r2SCAN run on full-Heusler MnCo₂Sn, point defect Cr_{Mn}, 1/8 substitution finished: density of electronic states g(E) within roughly 0.4 eV on either side of the Fermi level = 0.544 states/eV per atom, DOS spin polarization near EF = 10.67 %, net spin magnetization integrated over the cell = 40.22 μB, maximum local spin moment = 3.476 μB
N12 run on NbW₆Mo [P4/mmm, No. 123] finished: density of electronic states g(E) within roughly 0.4 eV on either side of the Fermi level = 0.441 states/eV per atom